Calculated properties

ωB97M-V//ωB97X-D3(BJ) predicts that the gas-phase fragmentation of precursor ion [Au(PF₃)]⁻ to product ion [PF₃]⁻ by neutral loss of Au (remark: not checked against measurements) has a D(0 K) of 2.88 eV.

r²SCAN ΔSCF on r²SCAN+rVV10 geometries gives a Hf atom (in C6H18HfN3; bonded to 3 N, and to 2 Ge of the surface) of the adsorbed product of the step Hf(NMe2)4 → Hf(NMe2)3* + NMe2* on unpassivated germanium (100) in the p(2×2) tilted-dimer structure (coverage 0.78 × 10¹⁴ cm⁻²) (remark: not checked against measurements; the product may have lower forms; less sure for a transition metal in a compound) an initial-state part of the Hf 4f7/2 shift (relative to Hf bonded to 4 N in gaseous Hf(NMe2)4) of 2.47 eV.

r2SCAN meta-GGA predicts that interstitial H near the interface between nitrided SiO₂ and the polar faces of 4H-SiC (1.5 Å into the amorphous SiO2 from interface 1, the Si face, (0001), of 4H-SiC against nitrided SiO2, bonded to 1 C at charge +2, bonded to 1 C at charge -1) (remark: one site in one model; includes a wider rearrangement of the stack; not converged with the cell's size; the same calculation in HSE06 missed its lab check) has an ε(+1/0) − E_VBM, 4H-SiC of 1.10 eV.

HSE06-D3(BJ)//r²SCAN+rVV10 predicts that the etch reaction NiCl2(s) + CH3COOH(g) → NiCl(CH3COO)(g) + HCl(g) of crystalline NiCl₂ in R-3m (remark: only r2SCAN+rVV10 has a lab check's verdict) has an overall reaction energy per removed atom of 2.73 eV.

PBEsol at r²SCAN's lattice gives the Y_Hf–Hᵢ pair in ordered Hf₀.₅Zr₀.₅O₂ in Pc (polar orthorhombic phase, Hf and Zr in alternate (001) planes, charge 0, C1 symmetry, local vibrational mode: the 2nd highest of 2, a bend or wag of H across its bond to O) a mode frequency (harmonic) of 921 cm^-1.

HSE06 ΔSCF on r²SCAN geometries predicts that the V_O–V_Ti pair in anatase titanium dioxide in I4₁/amd (charge -2, atom: O with 2 Ti at 1.79 to 1.80 Å, 2.4 Å from the defect) (remark: such values missed their lab check; HSE06 may give another structure) has an O 1s core-level shift relative to the perfect crystal of -0.88 eV.

r²SCAN molecular dynamics gives one impact of a neutral 6.8 eV Xe atom on bare Pt(111) (incident at 45° from the normal, on a line that passes 1.31 Å from Pt at the top and 1.61 Å from Pt at the top, slab at 0 K, at the moment of the greatest force on the projectile) (remark: one trajectory, not a mean) a force experienced by the projectile of 7.7 eV/Å, a distance between the projectile and the nearest Pt atom of 2.29 angstrom, an instantaneous penetration depth of the projectile from the topmost host atom (negative above it) of -1.79 angstrom and a kinetic energy carried by the projectile of 3.44 eV.

HSE06+rVV10 on r²SCAN+rVV10 geometries predicts that Pt adatom on free-standing graphene with a divacancy (remark: the same calculation in r2SCAN+rVV10 missed its lab check) has an E_ads at the most favorable site, referenced to the isolated atom, positive for binding of 7.47 eV, a transition-state energy for penetration relative to the free atom of -7.39 eV, an energy at the most stable site relative to an adatom on the pristine sheet of -5.87 eV and a ΔETS for passing through the sheet (ref. adatom on pristine sheet) of -5.79 eV.

HSE06 + Boltzmann transport with a constant mean free path gives Ca5Pb3 in P63/mcm (r2SCAN structure) (remark: the same calculation in r2SCAN missed its lab check; so anisotropic that a polycrystal's value can lie far from the mean) an ordinary low-field Hall coefficient RH for B ∥ a at 295 K (negative for electrons) of -0.986 ×10⁻¹⁰ m³/C, a low-field ordinary RH (295 K, H ∥ c) of -36.4 ×10⁻¹⁰ m³/C and a direction-averaged ordinary low-field Hall coefficient RH at 295 K (negative for electrons) of -12.8 ×10⁻¹⁰ m³/C.

ωB97X-D3(BJ) gives gaseous ZnEtF⁻ (doublet, anion of: ethylfluorozinc) (remark: the ion is at best metastable) a center-to-ligand Zn-C separation of 2.046 angstrom, a d(Zn–F) of 1.892 angstrom and a carbon–zinc–fluorine angle of 119 °.

r2SCAN meta-GGA gives Hᵢ in nickel monoaluminide in Pm3̄m (most favorable position, H 2-fold coordinated by Ni) (remark: rough, from a coarse k-mesh) a defect relaxation volume of 3.3 Å3.

harmonic transition-state theory on RPBE//rev-vdW-DF2 gives the reaction Mo((CH3)3CNH)N* → Mo((CH3)3CN)N* + H* on Mo/N-terminated β-Mo2N(001) (remark: the program warned about an electronic state) a log10 kb (s⁻¹ per site, unit coverages) at 300 °C of 2.7.

HSE06 on r²SCAN+rVV10 geometries predicts that calcium-doped Hf₀.₅Zr₀.₅O₂, antipolar orthorhombic phase (Pbca), 3.12% of cation sites doped, 1.56% of oxygen sites vacant as compensation (polar-phase (111) in-plane lattice, ε∥ = 0%, this phase in its lowest-energy epitaxial orientation, single quasirandom Zr₁₆Hf₁₅CaO₆₃ supercell) (remark: not checked against measurements) has a total energy relative to the ferroelectric orthorhombic (Pca2_1) film of -8.7 meV per formula unit.

transition-state theory on rev-vdW-DF2//r²SCAN+rVV10 predicts that the reaction O-H* + Ru(cymene)(chd) → O-Ru(cymene)(chd·H)* (Ru(cymene)(chd) = (1,3-cyclohexadiene)(p-cymene)ruthenium) on amorphous SiO2 with 4.1 OH per nm² (1.45 nm² cell, gas at 10 Pa) (remark: this method missed its lab check on sticking probabilities; a lower path may exist; one patch of a glass that a learned potential made; the saddle may be that of another motion; the slab has a lower form) has a kB T² d ln k/dT for the reaction from the adsorbed state at 250 °C of 0.67 eV, a log10 k_fwd (k_fwd in s⁻¹, adsorbed reactant) at 250 °C of 5.6, a log10(k_−1/s⁻¹) for the reverse step at 250 °C of 8.0 and a log10(forward TOF / s⁻¹) at 250 °C, without the back reaction of 0.3.

r²SCAN molecular dynamics gives the recoil ejection of SiCl from the surface of H-terminated Si(100)-(2×1) (initially one H per dimer atom) with 3.4 H atoms per nm² replaced by Cl (single trajectory, recoil energy 10.13 eV, whole SiCl group kicked along the outward surface normal, 3 Si–Si bonds to the surface, group's Si atom 1.96 Å below the topmost atom, 1.18 nm² cell, 0 K) a force on the SiCl group directed back towards the surface at 9.46 fs of 3.53 eV/Å, a force on the SiCl group directed back towards the surface at 19.61 fs of 4.85 eV/Å, a force on the SiCl group directed back towards the surface at 32.69 fs of 3.81 eV/Å, a force on the SiCl group directed back towards the surface at 47.8 fs of 1.93 eV/Å, a force on the SiCl group directed back towards the surface at 65.4 fs of 1.69 eV/Å and a force on the SiCl group directed back towards the surface at 85.2 fs of 1.22 eV/Å.

PBEsol on rescaled r²SCAN geometries gives a suspended (111)-oriented film, 0.46 nm in thickness, of aluminum in Fm3̄m (thickness 2 ML, temperature 300 K, current direction [12̄1]) (remark: not checked against measurements) a ballistic conductance per unit width at E − EF = -0.2 eV of 10.2 G₀/nm, a ballistic conductance per unit width at E − EF = -0.1 eV of 10.3 G₀/nm, a ballistic conductance per unit width at E − EF = +0.1 eV of 10.1 G₀/nm and a ballistic conductance per unit width at E − EF = +0.2 eV of 9.55 G₀/nm.